Calculated properties

rev-vdW-DF2//r²SCAN+rVV10 gives the etch step (*Ge)2(*SiH)SiF + HF(g) + H2O(g) → (*Ge)2SiF2 + *SiH2 + H2O(g) (HF breaking the Si-Si dimer bond, with H2O as the proton's relay; Ge in place of two of the site's Si neighbours) on silicon (100)-(2×1) with a single hydrogen on each dimer atom (1.18 nm² supercell) (remark: r2SCAN+rVV10 missed its lab check on barriers) an E(TS) − E(adsorbed state) of 1.05 eV, a relative energy of the transition state, with the separated reactants as zero of 0.31 eV and a reverse barrier from the adsorbed products of 1.93 eV.
r²SCAN+rVV10 predicts that bis(ethylcyclopentadienyl)ruthenium adsorbed on a full inhibitor layer of butanoic acid (bound by nPrCOOH → C4H7O2* + ½ H2; 6.3 per nm²) on bare Ru(0001) slab (surface cell area 1.57 nm²) (remark: not checked against measurements) has a molecular ΔE_ads (negative for binding) of -0.54 eV.
PBEsol ΔSCF on r²SCAN+rVV10 geometries predicts that a surface Hf atom (bonded to 6 O, and to O of the adsorbate; 3.2 Å below the adsorbate-free surface's top heavy atom) beside intact adsorbed tBuCOOH on amorphous HfO₂ with 6.7 OH groups/nm² (θ = 0.84 nm⁻²) (remark: its lab check passed, but had no case like this; one small patch, and a learned potential made the glass; at best metastable, as a reacted form is lower; less sure for a transition metal in a compound) has a Hf 4f7/2 BE shift from the substrate signal of 0.31 eV.
r²SCAN with semicore states gives an O atom (bonded to 3 Ga at 1.84 to 1.94 Å) in low-density amorphous InGaZnO₄ (5.24 g/cm³) (quenched structure 2, no defects) (remark: such values missed their lab check; a learned potential made the glass) a C_Q(¹⁷O) of 4.11 MHz.
harmonic transition-state theory on r²SCAN+rVV10//rev-vdW-DF2 predicts that the reaction MoOCl4* → MoOCl3* + Cl* on Mo/Si-terminated tetragonal MoSi2(110) (remark: the same calculation in rev-vdW-DF2 missed its lab check on barriers; it probably has a faster way to split) has a log₁₀ of the forward rate constant k_f (s⁻¹) at 200 °C of 11.3, a log₁₀ of the forward rate constant k_f (s⁻¹) at 300 °C of 11.5, a log₁₀ of the forward rate constant k_f (s⁻¹) at 400 °C of 11.6, a log10 of the reverse rate constant in s⁻¹ at 300 °C, per site at unit coverages of 4.3 and a log10 of the probability of reaction per surface impingement from the gas at 300 °C of 0.0.
DFT-PBEsol predicts that Cᵢ in ordered Hf₀.₅Zr₀.₅O₂ [Pc] (ordered alloy, at the energy minimum of the migration path) (remark: a rival form or path lies close; not checked against measurements) has a V_rel (q = -2, E_F = VBM) of 11.5 Å^3 and a relaxation volume in charge state -2 with the Fermi level at the conduction band minimum of 7.0 Å^3.
r²SCAN+rVV10 gives a (001) slab of Hf₀.₅Zr₀.₅O₂ in the polar orthorhombic Pca2_1 phase between the SrO faces of shorted SrVO₃(001) electrodes (8 cation planes thick, ordered alloy, cubic perovskite SrVO3 strained to fit the film, abrupt single-domain model, polarization counted from cubic fluorite, at the interface that the polarization points toward) (remark: not checked against measurements; the electrode is strained by up to 6.8%) an area-normalised count of contacts from film hafnium to electrode strontium of 15.1 per nm², a minimum d(Hf–Sr) across the interface (film Hf, electrode Sr) of 3.55 Å and an interatomic distance averaged over Hf(film)···Sr(electrode) contacts of 3.67 Å.
rev-vdW-DF2 gives the reaction Al(N(CH3)3)* → Al* + N(CH3)3* on Al-terminated θ-CuAl2(001) a transition-state Al–N bond length for the bond being broken of 3.31 Å, a magnitude of the imaginary vibrational wavenumber at the saddle point, slab kept rigid of 41 cm^-1, a Bader charge on the adsorbate in the transition state (net) of 0.10 e and an E_ZPE(TS) − E_ZPE(IS) of -0.06 eV.
DFT-r2SCAN gives an O atom (bonded to 1 In and 3 Zn; 3.44 Å from the defect) at an O vacancy holding one H (charge -1; as H on metal; the missing O was bonded to 4 Zn; nearest metals Zn at 1.1 Å, Zn at 1.6 Å, Zn at 2.2 Å, Zn at 3.2 Å and Zn at 3.3 Å) in amorphous InGaZnO_x (In/Ga/Zn molar ratio 1/1/4) (remark: not checked against measurements; a learned potential made the glass; metals trap two of the electrons, and in HSE06 such forms are almost never as stable as charge +1; includes a lasting rearrangement of the glass; without the cell's charged background, about 0.2 eV higher per unit of positive charge; with the core hole its sign may differ) an O 1s BE shift (initial state only) vs. mean O BE of the defect-free film of 0.28 eV and a defect-induced initial-state shift in the O 1s binding energy of the same atom of -0.18 eV.
ωB97M-V//ωB97X-D3(BJ) predicts that the product complex (PC) for the ligand exchange MoF₅(g) + Si₂H₆(g) → MoHF₄(g) + SiH₃SiH₂F(g) (spin doublet) (remark: not checked against measurements) has a relative enthalpy ΔH at 298 K (isolated reactants taken as zero) of -67.8 kJ/mol.
DFT-PBEsol gives wurtzite AlN with P on 2.08% of the anion sites (stress-free, Al48PN47 cell, single domain) (remark: the same calculation in r2SCAN+rVV10 missed its lab check) a piezo coefficient d33 of 6.1 pm/V, a piezo coefficient d31 of -2.5 pm/V, a piezo coefficient d15 of -3.1 pm/V and a d33,f piezo coefficient of a clamped thin film (c-axis direction) of 4.59 pm/V.
HSE06 ΔSCF on r²SCAN geometries gives an In atom (neighbours O at 2.05, 2.06, 2.28, 2.34 and 2.55 Å; H at 1.88 Å; nearest metal In at 3.19 Å; 1.8 Å from the defect) at an O vacancy holding two H (charge +2; as one H on metal and a hydroxyl; the missing O was bonded to 3 In; nearest metals In at 1.8 Å, In at 2.2 Å, In at 2.3 Å, In at 3.7 Å and In at 3.7 Å) in a-InGaO (In:Ga = 3:1) (remark: not checked against measurements; a learned potential made the glass; without the cell's charged background, about 0.2 eV higher per unit of positive charge) an In 3d core-level shift (CLS) from the mean In binding energy in the pristine film of 0.49 eV.
DFT-r2SCAN gives a Ga atom (bonded to 5 O; 2.70 Å from the defect) at an O vacancy (charge +2; the missing O was bonded to 3 Ga; nearest metals Ga at 2.0 Å, Ga at 2.1 Å, Ga at 2.7 Å, Ga at 3.0 Å and Ga at 3.0 Å) in Ga₂O₃ in the amorphous phase (remark: not checked against measurements; a learned potential made the glass; without the cell's charged background, about 0.2 eV higher per unit of positive charge; with the core hole its sign may differ) a Ga 1s BE shift (initial state only) vs. mean Ga BE of the defect-free film of -0.16 eV and a defect-induced initial-state shift in the Ga 1s binding energy of the same atom of 0.38 eV.
harmonic transition-state theory on optB88-vdW//rev-vdW-DF2 predicts that the reaction RuH(PF3)2* → Ru(PF3)2* + H* on Ru/Si-terminated CsCl-type RuSi(110) (remark: the same calculation in rev-vdW-DF2 missed its lab check on barriers) has a log₁₀ of the forward rate constant k_f (s⁻¹) at 200 °C of 7.2, a log₁₀ of the forward rate constant k_f (s⁻¹) at 300 °C of 8.3, a log₁₀ of the forward rate constant k_f (s⁻¹) at 400 °C of 9.0 and a log10 of the reverse rate constant in s⁻¹ at 300 °C, per site at unit coverages of 9.9.
scalar-relativistic r²SCAN gives an isolated pair of neutral Cr and Ba atoms (lowest electronic state found) a relative energy E_rel of the second-lowest vs. the lowest electronic configuration found at 2.6 Å of 0.14 eV and a relative energy E_rel of the second-lowest vs. the lowest electronic configuration found at 2.8 Å of 0.10 eV.
r²SCAN+rVV10 gives ZrO₂ in the polar orthorhombic Pca2_1 structure with Al replacing 12.5% and Ge replacing 6.25% of the cations, charge-balanced by vacancies on 3.12% of the O sites (0 GPa, Zr₂₆Al₄Ge₂O₆₂ quasirandom supercell, single configuration) (remark: not checked against measurements; the polar phase is strongly distorted; uncertain, as one strain is very soft) a B_H of 149 GPa and a Hill-averaged shear modulus of 54 GPa.
r²SCAN + a Boltzmann size-effect model predicts that D022 TaNi₃ (monocrystalline with (100) top facet, current flow along [010], zero surface specularity) (remark: not checked against measurements; its bulk resistivity comes from a calculation that missed its lab check) has a thin-film resistivity at 295 K and 5 nm thickness of 15.2 micro-ohm cm, a thin-film resistivity at 295 K and 10 nm thickness of 12.3 micro-ohm cm and a thin-film resistivity at 295 K and 20 nm thickness of 10.6 micro-ohm cm.
DFT-HSE06 predicts that a nearest-neighbor Hᵢ–V_{Si} pair in alpha-quartz SiO₂ [P3₂21] (charge -2, spin 1/2, about C1 symmetry, nucleus: Si with 5 O at 1.63 to 1.87 Å, 1.64 Å from the atom with the most spin) (remark: the isotropic part lacks core polarization) has a smallest-magnitude principal value of the ²⁹Si hyperfine tensor of 46.2 MHz, an intermediate-magnitude principal value of the ²⁹Si hyperfine tensor of 48.9 MHz and a ²⁹Si A-tensor eigenvalue of greatest magnitude of 50.2 MHz.
rev-vdW-DF2//r²SCAN+rVV10 predicts that hydroxylated wurtzite ZnO(0001) with 5.6 bridging OH per nm², after replacing 3.7 OH per nm² by Br (1.08 nm² supercell) (remark: the polar slab has an unscreened field) has a change in the vacuum level from the unmodified surface, with potentials aligned deep in the slab of 2.18 eV.
PBEsol ΔSCF on r²SCAN+rVV10 geometries predicts that a surface Al atom (bonded to 6 Ru and 3 Al, and to Cl of the adsorbate; level with the adsorbate-free surface's top heavy atom; one of 2 alike) beside reacted GaCl3 (split into ClGa (on Ru) and 2 × Cl (on Al and Ru)) on RuAl(110) (clean surface) (θ = 1.00 nm⁻²) (remark: its lab check passed, but had no case like this; its calibration, in a metal, may not carry over; other products may be lower) has a BE(Al 2p3/2) relative to the Fermi edge with single-line experimental calibration of 72.31 eV.
PW6B95-D3(BJ)//ωB97X-D3(BJ) predicts that the gas-phase protolysis CoCp(CO)2 + HCOOH → Co(HCOO)(CO)2 + CpH (remark: the same calculation in ωB97M-V missed its lab check on activation energies) has an activation enthalpy at 298 K relative to the separated reactants on the singlet surface of 147.6 kJ/mol.
r²SCAN ΔSCF gives an O atom (bonded to 3 Hf at 2.04 to 2.13 Å; 2.6 Å from the defect's centre; 4.3 Å into the monoclinic HfO2(010) from the electrode's outer plane) at F on O's site (2.1 Å into the monoclinic HfO2(010) from the electrode's outer plane) in a stack of m-phase HfO₂(010) film between TiN(001) contacts (remark: atoms' shifts narrowly missed their lab check; one small model of the interface; the stack has a lower, rebuilt form; includes a wider rearrangement of the stack; atoms move off their sites; the oxide's binding energies are probably too high) an O 1s XPS peak position in binding energy (E_F = 0, calibrated to one measured peak) of 531.53 eV.
DFT-r2SCAN predicts that nickel diffusing interstitially in CuAu-I ordered In₀.₅Ga₀.₅As [P4̄m2] (an ordered alloy, path: the lowest for long-range travel, charge 0) (remark: a rival form or path lies close; not checked against measurements) has an activation volume for migration (positive when the barrier increases with pressure) of -0.9 Å^3, a rate of change of the diffusion barrier with equibiaxial tensile strain in the (001) plane of 9 meV/%, a lower limit over orientations of the change in hopping barrier per unit tensile strain, uniaxially stressed along [100] of the tetragonal cell of -5 meV/% and an upper limit over orientations of the change in hopping barrier per unit tensile strain, uniaxially stressed along [100] of the tetragonal cell of 14 meV/%.
ωB97M-V//ωB97X-D3(BJ) predicts that the gas-phase ion-pair formation e⁻ + WCp(CO)2 → W(CO)2⁺ + Cp⁻ + e⁻ (remark: not checked against measurements; a ground state's spin is unsure) has a thermodynamic threshold (T = 0 K) of 10.36 eV.
r²SCAN + T-matrix and Boltzmann transport predicts that Mg_{Ge} in Ge ([defect] = 1×10²⁰ cm⁻³, q = -2, ignoring scattering from mobile carriers) (remark: this method missed its lab check on dopants that give free carriers) has a relative lowering of the 300 K lattice thermal conductivity of 41 % and a defect-induced thermal resistivity at room temperature of 11 m K/kW.
r²SCAN+rVV10 gives polar orthorhombic (Pca21) ZrO₂ with La on 6.25% of the cation sites and compensating vacancies on 1.56% of the O sites (0 GPa, Zr₃₀La₂O₆₃ quasirandom supercell, single configuration) a volumetric mass density of 6.039 g cm⁻³ and an effective polar optical phonon frequency of 292 cm^-1.
CCSD(T)//PBE0-D3(BJ) gives the gas-phase reaction As(NHtBu)3 → As(NH2)(NHtBu)2 + Me2C=CH2 (remark: not checked against measurements) an enthalpy change of the reaction at 298 K of 69.7 kJ/mol.
rev-vdW-DF2 gives the dissociation of adsorbed CH₃C(CH₃)NC into adsorbed CH₃C(CH₂)NC and H on Ni/Si-terminated NiSi(111) at a preadsorbed Si coverage of 13.0 nm⁻² (supercell area of 1.16 nm²) (remark: this method missed its lab check on clean surfaces' barriers; the surface itself rearranges) a reverse barrier height, E_b,rev, from products at infinite separation on the surface of 0.98 eV.
rev-vdW-DF2//r²SCAN+rVV10 predicts that the reaction Si3H8(g) + H* → SiH3* + Si2H6(g) (exchange with a surface group; the molecule's Si atom gives one of its own H atoms to the leaving group, and takes the surface's) at a surface Si atom on H-covered Si(001)-2×1, with one C atom just under the site (2.36 nm² cell) (remark: not checked against measurements; a lower path may exist; the saddle covers only part of the step) has a barrier height referenced to the adsorbed state of 1.72 eV, a ΔE‡ measured from the infinitely separated reactants of 1.28 eV, a reverse barrier from the adsorbed products of 1.69 eV and an overall barrier height, largest energy difference between any state and a later, higher one, counting desorption of 1.72 eV.
B3LYP-D4/C-PCM with no outer waters gives [Ca(H₂PO₄)(H₂O)₇]⁺ dissolved in water (dodecahedral, singlet, ligand bound by 1 phosphoryl O, protonated at phosphoryl O ×2; ligand, in any protonation state: phosphate) a max. harmonic vib. freq. of 3852 cm^-1.
DFT-HSE06 gives Fe substituting for Ga, with H added, near the a-Al₂O₃/a-InGaZnO₄ interface (a-InGaZnO₄ side of interface 1, d = 2.3 Å) (remark: one site in one model) an integrated spin density in charge state 0 of 4 μ_B and a largest atomic Hirshfeld spin population, on Fe, charge state 0 of 3.59 μ_B.
ωB97M-V//ωB97X-D3(BJ) gives the electron-induced heterolytic cleavage SiHFCl₂ → SiHFCl⁺ + Cl⁻ in the gas phase (remark: not checked against measurements) a thermodynamic threshold (T = 0 K) of 9.27 eV.